Computed values

formula; space group; system; observed; theory; remark; magnetic moment per atom [μB per atom]
Gd2CuO4; I4/mmm; -1.5% biaxial strain in the (001) plane; -; GGA-PBE; -; 1.99
GdErV2O8; I-4m2; shear strain of +3.6% between the [110] and [001] directions; -; r²SCAN; -; 0.83
NiAs-type CrSb; -; [11-20] axis strained uniaxially by +1%; -; PBE+rVV10L; -; 1.41
MgFe2O4; I4_1/amd; [100] axis strained uniaxially by -1.6%; unstrained MgFe2O4 (spinel, Fd-3m): saturation moment per atom 0.157 μB (0 K); GGA-PBEsol; -; 0.01
MgCrFeO4; C2/c; -; -; PBE+U; -; 0.00
Cs2CoO2; I4/mmm; -; -; GGA-PBEsol; -; 0.60
CrMn3Zn4; P4/mmm; -; -; GGA-PBEsol; not the ground state; 1.43
VS2; -; 2D form; -; GGA-PBEsol; -; 0.31
isoferroplatinum (Pt3Fe); -; -; Pt3Fe (disordered fcc, Fm-3m): saturation moment per atom 1 μB (disordered by cold working, low temperature); LDA; not the ground state; 1.05
CuFeSe2; P3m1; -; -; LDA; -; 0.91
TaTiV2O8; Cm; ε_biax = -3% in the (001) plane; -; r2SCAN+D3(BJ); -; 0.25
CuSnF6; R-3; [0001] axis strained uniaxially by +2%; -; GGA-PBEsol; -; 0.12